formula; space group; system; method; remark; result
Ru2Al3(001) slab; I4/mmm, #139; 21.4 Å thick film; optB86b-vdW; doubtful; density of states within about 0.2 eV of the Fermi level 0.228 states/eV per atom
B2 nickel monoaluminide; -; -; PBE; -; "density of states within about 0.2 eV of the Fermi level 0.416 states/eV per atom; mean Fermi velocity 7.301 10⁵ m/s"
Ti2NbN3(110) slab; I4/mmm, #139; 6.4 Å thick film; PBEsol; -; density of states within about 0.2 eV of the Fermi level 0.467 states/eV per atom
MnP-type iridium monosilicide; Pnma, #62; -; r²SCAN; -; density of states within about 0.2 eV of the Fermi level 0.366 states/eV per atom
nickel trialuminide (NiAl3); Pnma, #62; (010)-oriented surface, 7.3 Å thick film; optB88-vdW; -; density of states within about 0.2 eV of the Fermi level 0.483 states/eV per atom
TaMo2; Fmmm; (100) surface, 6.3 Å film; PBEsol; -; density of states within about 0.2 eV of the Fermi level 1.345 states/eV per atom
ThSi2-type BaGe2; I41/amd; (110) surface, 8.3 Å film; PW91; -; density of states within about 0.2 eV of the Fermi level 0.425 states/eV per atom
tungsten (W); -; (111)-oriented surface, 16.4 Å thick film; PBEsol; -; density of states within about 0.2 eV of the Fermi level 0.488 states/eV per atom
LaCuSb2; P4/nmm; (100) surface, 6.6 Å film; PBE+D3; doubtful; density of states within about 0.2 eV of the Fermi level 0.559 states/eV per atom
NbMo; Cmmm, #65; -; LDA; -; "density of states within about 0.2 eV of the Fermi level 0.604 states/eV per atom; mean Fermi velocity 7.979 10⁵ m/s"
RuPd4AlI2; I4/mmm, #139; nanosheet, number of layers: 2; LDA; -; density of states within about 0.2 eV of the Fermi level 0.900 states/eV per atom
Ta2PdS6; C2/m, #12; nanosheet, layer count 1; LDA; -; density of states within about 0.2 eV of the Fermi level 0.142 states/eV per atom
tetragonal tungsten disilicide(101) slab; -; 11.9 Å thick film; PBEsol; -; density of states within about 0.2 eV of the Fermi level 0.428 states/eV per atom
SnCu; -; (10-10)-oriented film, ~7 Å thick; AM05; doubtful; density of states within about 0.2 eV of the Fermi level 0.478 states/eV per atom
TaMoAs2I2; Cm; -; LDA; doubtful; density of states within about 0.2 eV of the Fermi level 0.393 states/eV per atom
L12 La3In(111) slab; Pm-3m, #221; 5.9 Å thick film; r²SCAN; -; density of states within about 0.2 eV of the Fermi level 1.259 states/eV per atom
PtCuAl4; P4/mmm, #123; -; PBEsol; -; "density of states within about 0.2 eV of the Fermi level 0.343 states/eV per atom; shear modulus (Hill average) 45.31 GPa; Young's modulus (Hill average) 120.5 GPa; elastic constant C11 178.2 GPa; elastic constant C12 78.49 GPa; elastic constant C13 93.55 GPa"
MoAl5(10-10) slab; P6_322, #182; 8.5 Å thick film; PBEsol; -; density of states within about 0.2 eV of the Fermi level 0.536 states/eV per atom
Nb; Im-3m; (110) surface, 4.7 Å film; PBE; -; density of states within about 0.2 eV of the Fermi level 1.421 states/eV per atom
ordered W0.5Mo0.5(100) slab; C2/m, #12; 8.9 Å thick film; r²SCAN; -; density of states within about 0.2 eV of the Fermi level 0.725 states/eV per atom
BaCoMnGe2; Fdd2; (010) surface, 5.3 Å film; PW91; doubtful; "density of states within about 0.2 eV of the Fermi level 0.517 states/eV per atom; spin polarisation near the Fermi level 23.76 %"
nickel(II) oxide (NiO); -; (001)-oriented film, ~8 Å thick, outermost Ni replaced by Mg; WC; -; "density of states within about 0.2 eV of the Fermi level 0.213 states/eV per atom; spin polarisation near the Fermi level -7.35 %; largest spin moment on one atom 1.433 μB"
Cu2TlSe2(100) slab; I4/mmm, #139; 7.6 Å thick film; WC; -; density of states within about 0.2 eV of the Fermi level 0.532 states/eV per atom
CoAg(11-20) slab; P-6m2, #187; 6.7 Å thick film; PBEsol; -; "density of states within about 0.2 eV of the Fermi level 1.137 states/eV per atom; largest spin moment on one atom 1.774 μB"
ordered Sn0.5Si0.5O2; -; (010)-oriented film, ~10 Å thick ({110} of the parent tetragonal lattice), outermost O replaced by S; PBEsol; -; density of states within about 0.2 eV of the Fermi level 0.089 states/eV per atom
TaNi2; -; (110)-oriented film, ~11 Å thick, outermost Ni replaced by Ti; r²SCAN; -; density of states within about 0.2 eV of the Fermi level 1.143 states/eV per atom
L10 AuCu(110) slab; -; 6.2 Å thick film; r²SCAN; doubtful; density of states within about 0.2 eV of the Fermi level 0.355 states/eV per atom
Cu; -; (111) film, about 10 Å thick, with Au for the outermost Cu; PW91; -; density of states within about 0.2 eV of the Fermi level 0.288 states/eV per atom
MnP-type WP; Pnma; -; r²SCAN; -; density of states within about 0.2 eV of the Fermi level 0.367 states/eV per atom
dhcp gold(0001) slab; -; 12.0 Å thick film; RPBE; -; density of states within about 0.2 eV of the Fermi level 0.316 states/eV per atom
PtNiSi2; Pmc21; (010) surface, 11.7 Å film; PBE; -; density of states within about 0.2 eV of the Fermi level 0.520 states/eV per atom
Co2CSe; Pmn2_1, #31; -; SCAN; -; density of states within about 0.2 eV of the Fermi level 0.646 states/eV per atom